Calculated properties

At the HISS level, a vacancy of O in monoclinic HfO2 (P21/c) (on the O site with 4 Hf neighbours at a mean 2.20 Å, net spin 1 μB at charge +1 and 0 μB at charge 0, in a metastable form at charge +1) shows a ΔQ in the one-dimensional configuration coordinate diagram (+1/0) of 2.93 amu^½ Å and a maximum atomic displacement between charge states +1 and 0 of 0.10 Å.
According to DD-r2SCAN, an As_{Si}-C_{i} pair in diamond cubic elemental silicon (Fd-3m, No. 227) (net spin 1 μB at charge 0 and 0 μB at charge -1) (remark: it has rearranged away from the named sites) has a ΔQ in the one-dimensional configuration coordinate diagram (0/-1) of 0.86 amu^½ Å and a maximum atomic displacement between charge states 0 and -1 of 0.05 Å.
According to r²SCAN, the point defect Mg_{Si} in β-trisilicon tetranitride (net spin 2 μB at charge 0 and 1 μB at charge -1) (remark: depends on the cell's size) has a ΔQ in the one-dimensional configuration coordinate diagram (0/-1) of 0.34 amu^½ Å and a maximum atomic displacement between charge states 0 and -1 of 0.03 Å.
At the HSE level, the point defect P_{Si} in α-quartz silicon(IV) oxide (net spin 0 μB at charge +1 and 1 μB at charge 0) (remark: one charge is never the lowest (negative U)) shows a ΔQ in the one-dimensional configuration coordinate diagram (+1/0) of 4.71 amu^½ Å and a maximum atomic displacement between charge states +1 and 0 of 0.54 Å.
According to r²SCAN, the point defect Au_{i} in α-aluminum(III) oxide (net spin 0 μB at charge +1 and 1 μB at charge 0, in a metastable form at charge +1) (remark: one charge is never the lowest (negative U)) has a ΔQ in the one-dimensional configuration coordinate diagram (+1/0) of 3.50 amu^½ Å and a maximum atomic displacement between charge states +1 and 0 of 0.21 Å.
At the DD-r2SCAN level, the point defect Ga_{i} in monoclinic indium gallium zinc oxide (P2/m, No. 10) (with its cations ordered, net spin 0 μB at charge +3 and 1 μB at charge +2, in a metastable form at charge +3) (remark: the same atoms are lower as another defect; one charge is never the lowest (negative U)) shows a ΔQ in the one-dimensional configuration coordinate diagram (+3/+2) of 2.59 amu^½ Å and a maximum atomic displacement between charge states +3 and +2 of 0.21 Å.
According to r²SCAN, a vacancy of O in HfZrO4 (Pc) (on the O site with 2 Hf + 2 Zr neighbours at a mean 2.19 Å, net spin 1 μB at charge +1 and 0 μB at charge 0, in a metastable form at charge +1) has a ΔQ in the one-dimensional configuration coordinate diagram (+1/0) of 2.72 amu^½ Å and a maximum atomic displacement between charge states +1 and 0 of 0.11 Å.
According to DD-r2SCAN, Li on Ga's site next to a vacancy of N in wurtzite GaN (P63mc) (net spin 0 μB at charge +1 and 1 μB at charge 0) (remark: one charge is never the lowest (negative U)) has a ΔQ in the one-dimensional configuration coordinate diagram (+1/0) of 4.02 amu^½ Å and a maximum atomic displacement between charge states +1 and 0 of 0.27 Å.
At the r²SCAN level, Tc on Ga's site in monoclinic Ga2O3 (on the Ga site with 6 O neighbours at a mean 2.00 Å, net spin 3 μB at charge +1 and 2 μB at charge 0) shows a ΔQ in the one-dimensional configuration coordinate diagram (+1/0) of 1.34 amu^½ Å and a maximum atomic displacement between charge states +1 and 0 of 0.10 Å.
According to HISS, the point defect Ni_{Si} in 4H-carborundum (on the hexagonal site of Si, net spin 2 μB at charge 0 and 3 μB at charge -1) has a ΔQ in the one-dimensional configuration coordinate diagram (0/-1) of 0.68 amu^½ Å and a maximum atomic displacement between charge states 0 and -1 of 0.05 Å.
At the HISS level, a vacancy of Si in zinc-blende SiGe (F-43m) (an ordered alloy, net spin 1 μB at charge +1 and 0 μB at charge 0) (remark: the spin is unsure) shows a ΔQ in the one-dimensional configuration coordinate diagram (+1/0) of 6.80 amu^½ Å and a maximum atomic displacement between charge states +1 and 0 of 0.40 Å.
According to r²SCAN, the point defect Ge_{N} in 2H-aluminium nitride (net spin 2 μB at charge +1 and 1 μB at charge 0) has a ΔQ in the one-dimensional configuration coordinate diagram (+1/0) of 1.70 amu^½ Å and a maximum atomic displacement between charge states +1 and 0 of 0.21 Å.